{"compound": "zinc blende GeSi", "system": "Cr at the Si position (Cr_Si), ordered structure, neutral charge state, 2 unpaired electrons, defect concentration 1×10²⁰ cm⁻³", "method": "r2SCAN + T-matrix and Boltzmann transport", "remark": "this method missed its lab check; leaves out scattering by the defect's spin or reorientation; the real, disordered material conducts heat much less well", "κ_lat(200 K) [W/m·K]": 70.0, "κ_lat(400 K) [W/m·K]": 41.0, "κ_lat(600 K) [W/m·K]": 30.7}
{"compound": "beta-Si3N4", "space_group": "P6_3/m, hexagonal", "system": "P at the Si position (P_Si), direction-averaged, q = +1, n_def = 1e20 cm⁻³, carrier-phonon scattering not included", "method": "PBEsol (partly with r2SCAN force constants) + T-matrix and Boltzmann transport", "remark": "the same calculation in r2SCAN missed its lab check on dopants that give free carriers; the defect's scattering is probably a little low; this method makes the pure crystal's conductivity far too high", "κ_lat(200 K) [W/m·K]": 260, "κ_lat(400 K) [W/m·K]": 103, "κ_lat(600 K) [W/m·K]": 62.8}
{"compound": "ZnInGaO4", "space_group": "R3m", "system": "W on Ga's site, ordered model, charge +3, no free-carrier scattering, 1e20 defects/cm³, averaged over directions", "method": "PBEsol (partly with r2SCAN force constants) + T-matrix and Boltzmann transport", "remark": "the same calculation in r2SCAN missed its lab check on dopants that give free carriers; the defect's scattering is probably a little low; the real, disordered material conducts heat much less well", "κ_lat(200 K) [W/m·K]": 25.5, "κ_lat(400 K) [W/m·K]": 12.5, "κ_lat(600 K) [W/m·K]": 8.40}
{"compound": "diamond cubic Si", "space_group": "Fd-3m, cubic", "system": "substitutional Zn dopant (Zn_Si), defects of charge -2 at 1 × 10²⁰ cm⁻³, no scattering by free electrons or holes", "method": "r2SCAN + T-matrix and Boltzmann transport", "remark": "this method missed its lab check on dopants that give free carriers", "κ_lat(200 K) [W/m·K]": 136, "κ_lat(400 K) [W/m·K]": 68.5, "κ_lat(600 K) [W/m·K]": 47.0}
{"compound": "wurtzite GaN", "space_group": "P6_3mc, hexagonal", "system": "As at the N position (As_N), isotropic average, with 1e20 neutral defects per cm³", "method": "r2SCAN + T-matrix and Boltzmann transport", "remark": "this method missed its lab check", "κ_lat(200 K) [W/m·K]": 184, "κ_lat(400 K) [W/m·K]": 98.6, "κ_lat(600 K) [W/m·K]": 70.1}
{"compound": "beta-Ga2O3", "system": "Sn at the Ga position (Sn_Ga), Ga_oct site, charge state +1, n_def = 1 × 10²⁰ cm⁻³, scattering by free carriers not included, isotropic average", "method": "HSE06 (partly with r2SCAN force constants) + T-matrix and Boltzmann transport", "remark": "the same calculation in r2SCAN missed its lab check on dopants that give free carriers; the defect's scattering is probably a little low", "κ_lat(200 K) [W/m·K]": 25.2, "κ_lat(400 K) [W/m·K]": 11.2, "κ_lat(600 K) [W/m·K]": 7.36}
{"compound": "zinc blende AlAs", "space_group": "F-43m, cubic", "system": "interstitial B atom (B_i), defects of charge +1 at 1 × 10²⁰ cm⁻³, no scattering by free electrons or holes", "method": "HSE06 (partly with r2SCAN force constants) + T-matrix and Boltzmann transport", "remark": "the same calculation in r2SCAN missed its lab check on dopants that give free carriers; the defect's scattering is probably a little low; from a small supercell, whose images affect the defect strongly", "κ_lat(200 K) [W/m·K]": 42.6, "κ_lat(400 K) [W/m·K]": 26.0, "κ_lat(600 K) [W/m·K]": 19.3}
{"compound": "cubic BAs", "space_group": "F-43m, cubic", "system": "O at the As position (O_As), q = -1, spin moment 2 μB, O relaxed off-site, defect density 1e20 cm⁻³, without phonon-carrier scattering", "method": "HSE06 (partly with r2SCAN force constants) + T-matrix and Boltzmann transport", "remark": "the same calculation in r2SCAN missed its lab check on dopants that give free carriers; leaves out scattering by the defect's spin or reorientation; from a small supercell, whose images affect the defect strongly", "κ_lat(200 K) [W/m·K]": 164, "κ_lat(400 K) [W/m·K]": 100, "κ_lat(600 K) [W/m·K]": 80.3}
{"compound": "wurtzite BeO", "system": "Zn at the Be position (Zn_Be), direction-averaged, q = -2, n_def = 1e20 cm⁻³, carrier-phonon scattering not included", "method": "HSE06 (partly with r2SCAN force constants) + T-matrix and Boltzmann transport", "remark": "the same calculation in r2SCAN missed its lab check on dopants that give free carriers; the defect's scattering is probably a little low", "κ_lat(200 K) [W/m·K]": 141, "κ_lat(400 K) [W/m·K]": 97.1, "κ_lat(600 K) [W/m·K]": 77.0}
{"compound": "B4 ZnO", "system": "interstitial H atom (H_i), direction-averaged, q = +1, n_def = 1e20 cm⁻³, carrier-phonon scattering not included", "method": "PBEsol (partly with r2SCAN force constants) + T-matrix and Boltzmann transport", "remark": "the same calculation in r2SCAN missed its lab check on dopants that give free carriers; the defect's scattering is probably a little low; rough, as an atom is too loosely held to be harmonic", "κ_lat(200 K) [W/m·K]": 39.9, "κ_lat(400 K) [W/m·K]": 21.1, "κ_lat(600 K) [W/m·K]": 14.0}
{"compound": "monoclinic HfO2", "space_group": "P21/c", "system": "C on Hf's site, charge -4, C relaxed off the site, like an interstitial beside a vacancy, no free-carrier scattering, 1e20 defects/cm³, averaged over directions", "method": "HSE06 (partly with r2SCAN force constants) + T-matrix and Boltzmann transport", "remark": "the same calculation in r2SCAN missed its lab check on dopants that give free carriers; the defect's scattering is probably a little low; the host's anharmonic force constants fit less well than usual", "κ_lat(200 K) [W/m·K]": 11.4, "κ_lat(400 K) [W/m·K]": 6.93, "κ_lat(600 K) [W/m·K]": 5.16}
{"compound": "alpha-Al2O3", "system": "Sb at the Al position (Sb_Al), direction-averaged, q = +2, n_def = 1e20 cm⁻³, carrier-phonon scattering not included", "method": "HSE06 (partly with r2SCAN force constants) + T-matrix and Boltzmann transport", "remark": "the same calculation in r2SCAN missed its lab check on dopants that give free carriers; the defect's scattering is probably a little low", "κ_lat(200 K) [W/m·K]": 44.2, "κ_lat(400 K) [W/m·K]": 20.5, "κ_lat(600 K) [W/m·K]": 14.1}
{"compound": "4H-SiC", "space_group": "P63mc", "system": "B on C's site, 4H polytype, quasi-cubic (k) C site, charge -1, no free-carrier scattering, 1e20 defects/cm³, averaged over directions", "method": "PBEsol (partly with r2SCAN force constants) + T-matrix and Boltzmann transport", "remark": "the same calculation in r2SCAN missed its lab check on dopants that give free carriers; the defect's scattering is probably a little low; the change in the bonds probably reaches beyond the atoms calculated", "κ_lat(200 K) [W/m·K]": 797, "κ_lat(400 K) [W/m·K]": 251, "κ_lat(600 K) [W/m·K]": 148}
{"compound": "cubic diamond (C)", "system": "substitutional Sc dopant (Sc_C), defects of charge +1 at 1 × 10²⁰ cm⁻³, no scattering by free electrons or holes", "method": "r2SCAN + T-matrix and Boltzmann transport", "remark": "this method missed its lab check on dopants that give free carriers; rough, as its electronic state depends on the k-points", "κ_lat(200 K) [W/m·K]": 778, "κ_lat(400 K) [W/m·K]": 406, "κ_lat(600 K) [W/m·K]": 358}
{"compound": "diamond-cubic Ge", "system": "substitutional Be dopant (Be_Ge), defects of charge -2 at 1 × 10²⁰ cm⁻³, no scattering by free electrons or holes", "method": "r2SCAN + T-matrix and Boltzmann transport", "remark": "this method missed its lab check on dopants that give free carriers", "κ_lat(200 K) [W/m·K]": 68.7, "κ_lat(400 K) [W/m·K]": 36.0, "κ_lat(600 K) [W/m·K]": 24.3}
{"compound": "zinc blende GaAs", "system": "Mo at the Ga position (Mo_Ga), defect charge +1, spin moment 2 μB, concentration 1·10²⁰ cm⁻³, neglecting scattering by free electrons and holes", "method": "PBEsol (partly with r2SCAN force constants) + T-matrix and Boltzmann transport", "remark": "the same calculation in r2SCAN missed its lab check on dopants that give free carriers; the defect's scattering is probably a little low; leaves out scattering by the defect's spin or reorientation; from a small supercell, whose images affect the defect strongly", "κ_lat(200 K) [W/m·K]": 37.1, "κ_lat(400 K) [W/m·K]": 19.7, "κ_lat(600 K) [W/m·K]": 13.2}